First-principles data

Formula	Space group	System	Functional	Remark	Result
zircon-type ZrSiO4	-	fluorine-vacancy pair (FO–VZr), charge 0, spin 1/2, about C1 symmetry, nucleus: O with 1 Si at 1.61 Å and 2 Zr at 2.15 to 2.28 Å, 2.72 Å from the atom with the most spin	HSE06	this charge is never the stable one; the sign means little, as η is near 1	¹⁷O quadrupole coupling constant -2.70 MHz; nuclear quadrupole coupling asymmetry η 0.90
CF4 on GaN(0001) with 75% of top Ga sites capped by OH and 25% by H2O	-	coverage 0.95 × 10¹⁴ cm⁻², molecular state	HSE06-D3//r²SCAN+rVV10	not checked against measurements; the slab has an unscreened polarization field; the surface is metastable, as it has a lower form	adsorption energy (negative if bound) -0.14 eV
β-Si3N4	P63/m	vacancy of Si next to interstitial H, net spin 1 μB at charge -2 and 0 μB at charge -3	r2SCAN	one charge is never the lowest (negative U); from an extrapolated curve; such barriers missed their lab check, and real ones can be far lower	classical barrier for hole capture at charge state -3 (configuration-coordinate diagram) 1.21 eV
substitutional As on the Ga site near the interface of HfO2 on GaAs(110)	-	distance 7.1 Å into GaAs from interface 2, (110) lower face of GaAs meeting HfO2, site coordinated by 4 As	HSE06	one site in one model	M_tot (spin) for charge state +2 0.00 μ_B; distance from the As atom to its nearest bonded neighbour, As, charge state +2 2.460 angstrom; q_IAO(As), charge state +2 0.30 e
adsorbate-free Al(111)	-	band of the symmetric N-C stretch of CH3 bonded to N (one mode per cell) at the reacting site before the step SiMe3* → SiMe2* + Me* (earlier: SiMe3(NMe2) dissociates at its bond to NMe2), A_cell = 1.1 nm²	r²SCAN+rVV10	-	average length of the stretching bonds 1.474 angstrom; bond-projected interatomic force constant in Cartesian coordinates 17.3 eV/Å²
bixbyite Y2O3	-	cobalt substitutional on yttrium (CoY), charge -2, spin 1, on the Y site with 6 O at a mean 2.28 Å, about C1 symmetry, nucleus: Y with 6 O at 2.23 to 2.36 Å, 3.27 Å from the atom with the most spin	DD-PBE0 on HSE06 geometries	hardly checked against measurements for such a metal; the isotropic part lacks core polarization	⁸⁹Y Fermi contact coupling a_iso 3.46 MHz; A_dip(⁸⁹Y) (A∥ = A_iso + 2A_dip) 0.43 MHz
nitrided SiO2 on 4H-SiC(11-20)	-	N atom (bonded to 1 H at 1.03 Å and 3 Si at 1.84 to 1.90 Å; bonded to the added H; 0.8 Å into the 4H-SiC from the interface) at interstitial H (charge +1; 0.1 Å into the amorphous SiO2 from the interface) in a stack	r²SCAN ΔSCF on HSE06 geometries	atoms' shifts narrowly missed their lab check; one small model of the interface	N 1s chemical shift relative to the same atom in the absence of the defect 2.83 eV
the aqueous oxidation of the Si-Si bond of SiF3-SiF3 (a cluster model of silicon) by H2O2	-	3 further explicit waters, etchant at 1 mol/L, multistep oxidation	r²SCAN-D4/SMD//B3LYP-D4	this method missed its lab check	Gibbs free energy of the reactant complex relative to the separated reactants at 25 °C 1.8 kJ mol⁻¹; G(first intermediate, adduct) − G(separated reactants) at 25 °C 3.8 kJ mol⁻¹; ΔG(separated reactants → adduct Int2) at 25 °C -22.4 kJ mol⁻¹; TS3 free energy referenced to the free reactants (H transfer, 25 °C) -15.4 kJ mol⁻¹; free energy of adduct intermediate IM3 with respect to the isolated reactants at 25 °C -18.6 kJ mol⁻¹; G(INT4, adduct) − G(separated reactants) at 25 °C -10.9 kJ mol⁻¹
the aqueous cleavage of the Si-N bond of SiF3-N(SiH3)2 (a cluster model of silicon nitride) by water (helped by acetic acid)	-	3 further explicit waters, etchant at 1 mol/L, associative path	PBE0-D3(BJ)/SMD//B3LYP-D4	this method missed its lab check; in ωB97M-V/SMD it lies below a neighboring minimum, so is no barrier from that side	Gibbs free energy change from the isolated reactants to the second transition state (hydrogen transfer) at 25 °C 3.7 kJ mol⁻¹
fluorinated monoclinic HfO2(-111), with 18.3 F per nm²	-	one impact of a neutral 50 eV Kr atom, incident along the normal, on a line that passes 1.14 Å from F 1.0 Å above the top and 1.30 Å from Hf 0.5 Å below the top, slab at 0 K, at the moment of the greatest force on the projectile	r²SCAN+rVV10 on r²SCAN geometries	not checked against measurements; one trajectory, not a mean	potential energy relative to the slab at rest and the projectile at infinity 20.41 eV
titanium nitride TiN	Fm-3m, #225	ordered alloy formed by replacing 1 out of every 8 Ti atoms with Ta, neutral Ti7TaN8 cell of symmetry Fm-3m, in tension along [100], other stresses relaxed	RPBE	not checked against measurements; earlier instabilities weren't tested; the pure host has one before its peak	ideal strength in tension (first peak of the true stress vs. strain curve) 28.2 GPa; engineering tensile strain at peak stress 12.5 %
gallium arsenide GaAs	-	tungsten in an interstitial position (W_i), charge +3, spin 3/2, about Td symmetry, nucleus: W with 4 Ga at 2.69 to 2.70 Å and 6 As at 2.80 to 2.81 Å, part of the defect and with the most spin	HSE06	-	local spin population from Voronoi analysis 2.142 electrons; net s-electron spin within the atom's projector augmented-wave sphere 0.133 electrons; p-projected spin magnetization within the atom's PAW sphere 0.005 electrons; d-orbital spin population in the atom's PAW sphere 1.724 electrons
aluminum nitride AlN	-	germanium-hafnium pair (GeAl–HfAl), charge -1, spin 1/2, about Cs symmetry, nucleus: Al with 4 N at 1.86 to 1.90 Å, 3.33 Å from the atom with the most spin, mean of 2 alike	r²SCAN on HSE06 geometries	the isotropic part lacks core polarization	isotropic hyperfine parameter a for ²⁷Al 26.4 MHz; ²⁷Al dipolar hyperfine coupling b (A∥ = a_iso + 2b) 1.53 MHz
the aqueous cleavage of the Si-O bond of Si(SiH3)3-OH (a cluster model of silicon) by acid hydrolysis with H3O⁺	-	3 further explicit waters, etchant at 1 mol/L, an alternative to the lowest path found, direct path with no adduct	DLPNO-CCSD(T)/CBS//B3LYP-D4 plus ωB97M-V/SMD solvation	this method missed its lab check; probably too high, as the hydronium must stay beside the bond	Gibbs free energy of activation ΔG‡ at 25 °C for the greatest climb from the reactants or any previously reached minimum 81.7 kJ mol⁻¹
amorphous In-Ga-Zn-O (In:Ga:Zn = 2:1:3)	-	O atom (bonded to 1 In and 3 Ga; to 1 In and 2 Ga without the defect; 3.89 Å from the defect) at an O vacancy (charge 0; the missing O was bonded to 2 In and 1 Zn; nearest metals Zn at 1.3 Å, In at 2.1 Å, In at 2.2 Å, Ga at 2.9 Å and Ga at 3.0 Å)	LAK on r²SCAN geometries	such values missed their lab check; a learned potential made the glass	¹⁷O C_Q 2.66 MHz
unsupported 6-cation-layer HfO2 (-111) slab cleaved from the monoclinic P21/c phase	-	bare slab, 1 Ba_Hf + 1 V_O per 44 Å² cell, Ba in the middle layers	r²SCAN+rVV10	not checked against measurements	mean doping-induced bond-vector change in cation layer 1 from the surface, averaged over both faces 0.02 angstrom; mean doping-induced bond-vector change in cation layer 2 from the surface, averaged over both faces 0.06 angstrom; mean doping-induced bond-vector change in cation layer 3 from the surface, averaged over both faces 0.36 angstrom